Compound & Symmetry & Functional & Wavenumber of the lowest-lying optical phonon at the Brillouin zone centre (negative if imaginary) [cm^-1] \\
\hline
Ta6W5Co & Immm & EAM (force field) & 64.40 \\